linear response in PBEsol gives orthorhombic Ag2Cd (space group #63) an electron-phonon coupling parameter λ_el-ph of 0.22. r²SCAN+rVV10 predicts that orthorhombic potassium trithiostannate (space group #36) has a magnetic moment per atom of 0.00 Bohr magnetons per atom. HSE06 predicts that monoclinic bismuth monochloride (space group #12) has a theoretical energy band gap of 0.82 eV. HSE06, of the electrons alone, at long wavelengths gives monoclinic Li2LaO2(OH) (space group #11) a double refraction of 0.178 and an index of refraction of 1.725.